Simulation summary

orthorhombic SiGeC<sub>2</sub> (No. 31) / PET-OMat-S (machine-learned potential) / transverse speed of sound in a polycrystal 5.529 km/s / elastic Debye temperature 796.7 K
monoclinic Zn<sub>3</sub>CdGe<sub>2</sub>Pb<sub>2</sub>As<sub>8</sub> (No. 5) / PET-MAD-S 1.6 (machine-learned potential) / transverse speed of sound in a polycrystal 2.240 km/s / elastic Debye temperature 253.4 K
triclinic Al<sub>2</sub>Si<sub>2</sub>S<sub>3</sub>O<sub>3</sub> (No. 1) / PBEsol / transverse speed of sound in a polycrystal 4.316 km/s / elastic Debye temperature 588.8 K
monoclinic Zn<sub>2</sub>Ba<sub>2</sub>SeS<sub>3</sub> (No. 6) / MACE-MPA-0 (machine-learned potential) / transverse speed of sound in a polycrystal 1.729 km/s / elastic Debye temperature 177.1 K
orthorhombic Pt<sub>4</sub>NiRu (No. 38) / SevenNet-0 (machine-learned potential) / transverse speed of sound in a polycrystal 1.754 km/s / elastic Debye temperature 241.6 K
monoclinic Sn<sub>2</sub>Cd<sub>4</sub>SeS<sub>7</sub> (No. 6) / PET-MAD-S 1.6 (machine-learned potential) / transverse speed of sound in a polycrystal 1.732 km/s / elastic Debye temperature 192.0 K
Hf4Ir4Co4ZnIn3 (P-43m) / PET-OMat-S (machine-learned potential) / transverse speed of sound in a polycrystal 2.057 km/s / elastic Debye temperature 272.9 K
monoclinic Ga<sub>3</sub>Ni<sub>4</sub>Sc<sub>4</sub>Si (No. 10) / PET-OMat-S (machine-learned potential) / transverse speed of sound in a polycrystal 3.274 km/s / elastic Debye temperature 438.4 K
tetragonal AlInTiHf (No. 139) / PET-OMAD-S (machine-learned potential) / transverse speed of sound in a polycrystal 2.530 km/s / elastic Debye temperature 317.9 K
Mo4AlSi3Ge4 (Imm2) / PET-MAD-S 1.6 (machine-learned potential) / transverse speed of sound in a polycrystal 4.454 km/s / elastic Debye temperature 601.0 K
cubic MoTa<sub>3</sub>C<sub>4</sub> (No. 221) / PET-MAD-S 1.6 (machine-learned potential) / transverse speed of sound in a polycrystal 3.308 km/s / elastic Debye temperature 494.6 K
orthorhombic In<sub>6</sub>AgZnAu<sub>4</sub>Y<sub>4</sub>Ca<sub>2</sub> (No. 44) / PET-MAD-S 1.6 (machine-learned potential) / transverse speed of sound in a polycrystal 1.848 km/s / elastic Debye temperature 216.9 K
triclinic In<sub>3</sub>Hg<sub>2</sub>Li<sub>3</sub>SeS<sub>7</sub> (No. 1) / SevenNet-0 (machine-learned potential) / transverse speed of sound in a polycrystal 1.779 km/s / elastic Debye temperature 203.6 K
monoclinic PdCsBr<sub>3</sub> (No. 12) / PBEsol / transverse speed of sound in a polycrystal 0.894 km/s / elastic Debye temperature 90.45 K
tetragonal Nb<sub>12</sub>TiTa<sub>2</sub> (No. 87) / PBEsol / transverse speed of sound in a polycrystal 2.020 km/s / elastic Debye temperature 262.4 K
monoclinic PtPdLa<sub>3</sub>Ge<sub>2</sub> (No. 15) / PET-MAD-S 1.6 (machine-learned potential) / transverse speed of sound in a polycrystal 1.670 km/s / elastic Debye temperature 189.9 K